Simulation summary

Calculations on the (110) LaNiIn4 surface (space group Cmcm, no. 63) (ISPIN = 1) with r2SCAN yield a specific surface energy of 0.9 J/m^2. Calculations on PbLa2S3F2 (space group P4/nmm, no. 129) with HSE06 yield a calculated electronic band gap of 1.6 eV. Calculations on La2ThN3 (space group I4/mmm, no. 139) with PBE yield a ρ_calc of 8.41 g/cm^3, an E_hull (compound itself excluded from the hull) of 8 meV atom⁻¹, an atomization energy per atom of 6.50 eV per atom and a N(EF) of 0.28 per eV per atom. With r²SCAN (Freysoldt), we obtain for fourfold-coordinated vacancy adjacent to La in HfO2 at Δμ(O) = −2.4 eV a thermal trap depth of the first electron of 1.83 eV and an effective correlation energy U_eff of 0.667 eV. With r2SCAN, we obtain for YNi4As2 (space group P4_2/mnm, no. 136) a ρ_calc of 8.10 g/cm^3, an E_hull (compound itself excluded from the hull) of 4 meV atom⁻¹, an atomization energy per atom of 4.71 eV per atom and a N(EF) of 0.73 per eV per atom. With r2SCAN, we obtain for the (100) PrNiH3 surface (space group Cmcm, no. 63) (ISPIN = 1) a vacuum work function of 2.9 eV. Calculations on Rb2PdBr4 (space group P4/mmm, no. 123) with r²SCAN+rVV10 yield a ρ_calc of 3.94 g/cm^3, an E_hull (compound itself excluded from the hull) of -3 meV atom⁻¹ and an atomization energy per atom of 3.05 eV per atom. Calculations on Na2Au (space group I4/mcm, no. 140) with PBE yield a formation energy from the elements of -0.3 eV per atom.